DFT results

Crystal	Symmetry	Case	Method	Remark	Result
Al6PAs3Sb2	P3m1	neutral Al vacancy (site 6 of 6), 48-atom cell, from the pure elements	SevenNet-0+D3(BJ) (machine-learned potential)	-	formation enthalpy 1.1 eV
TiNbMo₄Ru₂ (101̄0) surface	R3̄m	3.8 Å thick	hybrid DFT (HSE06)	-	average DOS within approximately ±0.2 eV of the Fermi level 0.542 states/eV per atom
Ca5S4Se	C2/m	-	DFT (r2SCAN)	doubtful	CBM effective mass 0.42 m0
Sn₂Si₅C	Pm	-	hybrid DFT (HSE06)	-	average DOS within approximately ±0.4 eV of the Fermi level 0.154 states/eV per atom
Pd2AuZn	P4/mmm	neutral Pd-on-Zn antisite, 32-atom cell, from the pure elements	r2SCAN+SOC	doubtful: it includes the strain energy of another functional's geometry	formation enthalpy 1.3 eV
ScZnCrO₄	Imma	-	LDA+U	-	largest local spin magnetic moment μ_spin 2.769 Bohr magnetons
ScZrZn₂	P4/mmm	-	DFT (LDA)	-	average DOS within approximately ±0.4 eV of the Fermi level 0.848 states/eV per atom
Fe₂CoAl₄	I4/mmm	Ni substitutional on Al (Ni_Al), on 1 of 16 sublattice sites	DFT (PBEsol)	-	substitution energy 1.5 eV
ordered Hf₀.₆Ti₀.₄S₀.₈Se₁.₂	Cm	-	r2SCAN+D3(BJ)	-	atomic volume 23 Å^3/atom
GaAl4P2As3	Imm2	neutral Al vacancy (site 2 of 4), 30-atom cell, from the pure elements	DFT (r2SCAN)	-	formation enthalpy 4.9 eV
SrBi₂O₆	P3̄1m	neutral Sr-on-Bi antisite defect (Sr_Bi), 27-atom supercell	DFT (PBEsol)	-	net spin magnetic moment per cell 3.001 Bohr magnetons; largest local spin magnetic moment μ_spin 0.334 Bohr magnetons
TaPd2	Immm	W substituting for Pd, 1 in 18	PET-OMat-S (machine-learned potential)	-	substitution energy 2.2 eV